First-principles data

O vacancy near the SiO2/Si0.75Ge0.25(110) interface, Si0.75Ge0.25 coherently strained to Si, 3.4 Å deep in the a-SiO2 layer measured from interface 2, bonded to 2 Si by TASK (remark: one site in one model; shallow levels aren't counted) -> stable charge state q for E_F anywhere in the Si0.75Ge0.25 band gap 0.00 e